{"compound": "amorphous InGaZnO4 of low density (5.53 g/cm³)", "system": "Zn atom (bonded to 5 O; 3.21 Å from the defect) at an O vacancy holding two H (charge 0; as two H on metals; the missing O was bonded to 2 In and 1 Zn; nearest metals In at 2.0 Å, Zn at 2.1 Å, In at 2.1 Å, Zn at 3.6 Å and Zn at 3.6 Å)", "method": "HSE06 on r2SCAN geometries", "remark": "such values missed their lab check; a learned potential made the glass", "QCC C_Q for Zn-67 [MHz]": -17.0}